Simulation summary

Within r²SCAN, a Co interstitial (Co_{i}) in HfZrO4 (Pc, monoclinic) (ordered alloy, at the energy minimum of the migration path) (remark: a rival form or path lies close; the supercell may bias an open shell's anisotropy; not checked against measurements) is found to have a lowest principal value of the force dipole tensor at defect charge q = 0 (positive when it dilates the crystal) of 9.7 eV, a P2 (q = 0), elastic dipole tensor eigenvalue with P1 ≤ P2 ≤ P3 (positive for expansion) of 11.4 eV and a largest principal value of the elastic dipole tensor in charge state 0 (positive for lattice expansion) of 14.1 eV.

Within DD-r2SCAN, N replacing O adjacent to a H interstitial (N_{O}–H_{i}) in m-ZrO2 (lowest-energy configuration for each charge state) (remark: not checked against measurements) is found to have a lowest principal value of the elastic dipole tensor for q = +2, EF = E_VBM (positive = expansive) of -0.3 eV, an intermediate principal component of the defect elastic dipole in charge state +2, Fermi energy at the valence-band maximum, positive for a defect that expands the host of 5.0 eV and a highest principal component of the elastic dipole tensor, P_max (charge state +2, Fermi level at the valence band maximum, positive for expansion of the host) of 9.0 eV.

Zr replacing Al adjacent to a missing Al atom (Zr_{Al}–v_{Al}) in 2H-AlN (lowest-energy configuration for each charge state) was studied in DD-r2SCAN (remark: not checked against measurements), where its lowest principal value of the elastic dipole tensor for q = -1, EF = E_VBM (positive = expansive) equals -3.5 eV, its intermediate principal component of the defect elastic dipole in charge state -1, Fermi energy at the valence-band maximum, positive for a defect that expands the host equals 24.1 eV and its highest principal component of the elastic dipole tensor, P_max (charge state -1, Fermi level at the valence band maximum, positive for expansion of the host) equals 25.6 eV.

F replacing O adjacent to Na replacing Zn (F_{O}–Na_{Zn}) in zincite (ZnO) (lowest-energy configuration for each charge state) was studied in HSE (remark: not checked against measurements), where its lowest principal value of the force dipole tensor at defect charge q = 0 (positive when it dilates the crystal) equals 6.5 eV, its P2 (q = 0), elastic dipole tensor eigenvalue with P1 ≤ P2 ≤ P3 (positive for expansion) equals 7.5 eV and its largest principal value of the elastic dipole tensor in charge state 0 (positive for lattice expansion) equals 7.9 eV.

Within RPBE, Ga replacing Al (Ga_{Al}) in theta-CuAl2 (remark: not checked against measurements) is found to have a minimum principal component of the elastic dipole tensor (positive = expansive) of 0.4 eV, an intermediate principal elastic dipole component (sign convention: positive = expansive) of 0.7 eV and a largest eigenvalue of the defect force-dipole tensor (positive when the defect expands the lattice) of 0.8 eV.

Interstitial O (O_{i}) in rutile SnO2 (lowest-energy configuration for each charge state) was studied in HSE (remark: the supercell may bias an open shell's anisotropy; not checked against measurements), where its lowest principal value of the elastic dipole tensor for q = +1, EF = E_VBM (positive = expansive) equals -3.1 eV, its intermediate principal component of the defect elastic dipole in charge state +1, Fermi energy at the valence-band maximum, positive for a defect that expands the host equals 14.3 eV and its highest principal component of the elastic dipole tensor, P_max (charge state +1, Fermi level at the valence band maximum, positive for expansion of the host) equals 24.6 eV.

Interstitial Sn in HfSiO4 (I41/amd) (in the lowest form on its migration path) was studied in r²SCAN (remark: a rival form or path lies close; not checked against measurements), where its lowest principal value of the elastic dipole tensor for q = +4, EF = E_VBM (positive = expansive) equals 20.0 eV, its intermediate principal component of the defect elastic dipole in charge state +4, Fermi energy at the valence-band maximum, positive for a defect that expands the host equals 29.8 eV and its highest principal component of the elastic dipole tensor, P_max (charge state +4, Fermi level at the valence band maximum, positive for expansion of the host) equals 36.5 eV.

Ni on Al's site in alpha-Al2O3 (R-3c) (in its lowest form at each charge) was studied in r²SCAN (remark: the supercell may bias an open shell's anisotropy; not checked against measurements), where its lowest principal value of the force dipole tensor at defect charge q = 0 (positive when it dilates the crystal) equals -1.3 eV, its P2 (q = 0), elastic dipole tensor eigenvalue with P1 ≤ P2 ≤ P3 (positive for expansion) equals 3.7 eV and its largest principal value of the elastic dipole tensor in charge state 0 (positive for lattice expansion) equals 4.6 eV.

Within DD-r2SCAN, a substitutional Al impurity adjacent to a substitutional C impurity (Al_{Si}–C_{Si}) in diamond cubic Si (lowest-energy configuration for each charge state) is found to have a lowest principal value of the elastic dipole tensor for q = -1, EF = E_VBM (positive = expansive) of -12.9 eV, an intermediate principal component of the defect elastic dipole in charge state -1, Fermi energy at the valence-band maximum, positive for a defect that expands the host of -12.9 eV and a highest principal component of the elastic dipole tensor, P_max (charge state -1, Fermi level at the valence band maximum, positive for expansion of the host) of -11.7 eV.

Within r²SCAN, F replacing O adjacent to a missing O atom (F_{O}–v_{O}) in argutite (GeO2) (in the lowest-energy configuration along its migration path) (remark: the pair may not be bound; a rival form or path lies close; not checked against measurements) is found to have a lowest principal value of the elastic dipole tensor for q = +3, EF = E_VBM (positive = expansive) of -6.7 eV, an intermediate principal component of the defect elastic dipole in charge state +3, Fermi energy at the valence-band maximum, positive for a defect that expands the host of 11.1 eV and a highest principal component of the elastic dipole tensor, P_max (charge state +3, Fermi level at the valence band maximum, positive for expansion of the host) of 24.8 eV.

Within r²SCAN, Re replacing Ga (Re_{Ga}) in InGaZnO4 (P2/m, monoclinic) (cation-ordered structure, lowest-energy configuration for each charge state) (remark: the supercell may bias an open shell's anisotropy; not checked against measurements) is found to have a lowest principal value of the elastic dipole tensor for q = +2, EF = E_VBM (positive = expansive) of 6.4 eV, an intermediate principal component of the defect elastic dipole in charge state +2, Fermi energy at the valence-band maximum, positive for a defect that expands the host of 9.2 eV and a highest principal component of the elastic dipole tensor, P_max (charge state +2, Fermi level at the valence band maximum, positive for expansion of the host) of 17.9 eV.

Si replacing Hf adjacent to interstitial O (Si_{Hf}–O_{i}) in ferroelectric orthorhombic HfO2 (lowest-energy configuration for each charge state) was studied in HSE (remark: not checked against measurements), where its lowest principal value of the force dipole tensor at defect charge q = 0 (positive when it dilates the crystal) equals -1.2 eV, its P2 (q = 0), elastic dipole tensor eigenvalue with P1 ≤ P2 ≤ P3 (positive for expansion) equals 5.9 eV and its largest principal value of the elastic dipole tensor in charge state 0 (positive for lattice expansion) equals 15.2 eV.

Si replacing Al adjacent to a H interstitial (Si_{Al}–H_{i}) in zincblende AlAs (F-43m, cubic) (lowest-energy configuration for each charge state) was studied in DD-r2SCAN (remark: the pair may not be bound; not checked against measurements), where its lowest principal value of the elastic dipole tensor for q = +2, EF = E_VBM (positive = expansive) equals 2.1 eV, its intermediate principal component of the defect elastic dipole in charge state +2, Fermi energy at the valence-band maximum, positive for a defect that expands the host equals 2.3 eV and its highest principal component of the elastic dipole tensor, P_max (charge state +2, Fermi level at the valence band maximum, positive for expansion of the host) equals 5.8 eV.

A Li interstitial (Li_{i}) in low quartz (SiO2) (in the lowest-energy configuration along its migration path) was studied in HSE (remark: not checked against measurements), where its lowest principal value of the elastic dipole tensor for q = +1, EF = E_VBM (positive = expansive) equals -0.5 eV, its intermediate principal component of the defect elastic dipole in charge state +1, Fermi energy at the valence-band maximum, positive for a defect that expands the host equals 0.7 eV and its highest principal component of the elastic dipole tensor, P_max (charge state +1, Fermi level at the valence band maximum, positive for expansion of the host) equals 2.2 eV.

Interstitial H in zinc-blende GaP (F-43m) (in the lowest form on its migration path) was studied in HSE (remark: not checked against measurements), where its lowest principal value of the elastic dipole tensor for q = +1, EF = E_VBM (positive = expansive) equals 4.9 eV, its intermediate principal component of the defect elastic dipole in charge state +1, Fermi energy at the valence-band maximum, positive for a defect that expands the host equals 4.9 eV and its highest principal component of the elastic dipole tensor, P_max (charge state +1, Fermi level at the valence band maximum, positive for expansion of the host) equals 9.7 eV.

Within r²SCAN, Cd replacing Si (Cd_{Si}) in 4H-SiC (lowest-energy configuration for each charge state) (remark: not checked against measurements) is found to have a lowest principal value of the elastic dipole tensor for q = -2, EF = E_VBM (positive = expansive) of 13.6 eV, an intermediate principal component of the defect elastic dipole in charge state -2, Fermi energy at the valence-band maximum, positive for a defect that expands the host of 13.6 eV and a highest principal component of the elastic dipole tensor, P_max (charge state -2, Fermi level at the valence band maximum, positive for expansion of the host) of 22.4 eV.

Pt replacing Ni (Pt_{Ni}) in MnP-type NiSi was studied in r²SCAN (remark: not checked against measurements), where its minimum principal component of the elastic dipole tensor (positive = expansive) equals 7.4 eV, its intermediate principal elastic dipole component (sign convention: positive = expansive) equals 8.0 eV and its largest eigenvalue of the defect force-dipole tensor (positive when the defect expands the lattice) equals 8.7 eV.

Ge on C's site next to a vacancy of C in C (Fd-3m) (in its lowest form at each charge) was studied in HSE, where its lowest principal value of the elastic dipole tensor for q = -2, EF = E_VBM (positive = expansive) equals -16.4 eV, its intermediate principal component of the defect elastic dipole in charge state -2, Fermi energy at the valence-band maximum, positive for a defect that expands the host equals 33.4 eV and its highest principal component of the elastic dipole tensor, P_max (charge state -2, Fermi level at the valence band maximum, positive for expansion of the host) equals 33.4 eV.

Within DD-r2SCAN, interstitial N (N_{i}) in beta-Si3N4 (lowest-energy configuration for each charge state) (remark: not checked against measurements) is found to have a lowest principal value of the elastic dipole tensor for q = +1, EF = E_VBM (positive = expansive) of 9.6 eV, an intermediate principal component of the defect elastic dipole in charge state +1, Fermi energy at the valence-band maximum, positive for a defect that expands the host of 18.5 eV and a highest principal component of the elastic dipole tensor, P_max (charge state +1, Fermi level at the valence band maximum, positive for expansion of the host) of 29.3 eV.

Within r²SCAN, Ru replacing Ga (Ru_{Ga}) in CuAu-I ordered InGaAs2 (P-4m2, tetragonal) (ordered alloy, ground-state structure in each charge state) (remark: not checked against measurements) is found to have a lowest principal value of the elastic dipole tensor for q = +1, EF = E_VBM (positive = expansive) of -2.6 eV, an intermediate principal component of the defect elastic dipole in charge state +1, Fermi energy at the valence-band maximum, positive for a defect that expands the host of -0.4 eV and a highest principal component of the elastic dipole tensor, P_max (charge state +1, Fermi level at the valence band maximum, positive for expansion of the host) of -0.4 eV.

O replacing P adjacent to O replacing P (O_{P}–O_{P}) in zincblende InP (lowest-energy configuration for each charge state) was studied in DD-r2SCAN, where its lowest principal value of the elastic dipole tensor for q = +2, EF = E_VBM (positive = expansive) equals -14.3 eV, its intermediate principal component of the defect elastic dipole in charge state +2, Fermi energy at the valence-band maximum, positive for a defect that expands the host equals -10.1 eV and its highest principal component of the elastic dipole tensor, P_max (charge state +2, Fermi level at the valence band maximum, positive for expansion of the host) equals -3.7 eV.

Within HSE, Sb on La's site in hexagonal La2O3 (P-3m1) (in its lowest form at each charge) (remark: not checked against measurements) is found to have a lowest principal value of the elastic dipole tensor for q = -2, EF = E_VBM (positive = expansive) of 10.0 eV, an intermediate principal component of the defect elastic dipole in charge state -2, Fermi energy at the valence-band maximum, positive for a defect that expands the host of 18.0 eV and a highest principal component of the elastic dipole tensor, P_max (charge state -2, Fermi level at the valence band maximum, positive for expansion of the host) of 23.4 eV.

Within r²SCAN, F replacing O adjacent to a missing Ga atom (F_{O}–v_{Ga}) in monoclinic Ga2O3 (lowest-energy configuration for each charge state) (remark: the supercell may bias an open shell's anisotropy; not checked against measurements) is found to have a lowest principal value of the elastic dipole tensor for q = -1, EF = E_VBM (positive = expansive) of -12.5 eV, an intermediate principal component of the defect elastic dipole in charge state -1, Fermi energy at the valence-band maximum, positive for a defect that expands the host of -4.0 eV and a highest principal component of the elastic dipole tensor, P_max (charge state -1, Fermi level at the valence band maximum, positive for expansion of the host) of 3.4 eV.

A F interstitial adjacent to a H interstitial (F_{i}–H_{i}) in wurtzite GaN (P63mc, hexagonal) (lowest-energy configuration for each charge state) was studied in r²SCAN (remark: not checked against measurements), where its lowest principal value of the force dipole tensor at defect charge q = 0 (positive when it dilates the crystal) equals 11.0 eV, its P2 (q = 0), elastic dipole tensor eigenvalue with P1 ≤ P2 ≤ P3 (positive for expansion) equals 11.6 eV and its largest principal value of the elastic dipole tensor in charge state 0 (positive for lattice expansion) equals 24.2 eV.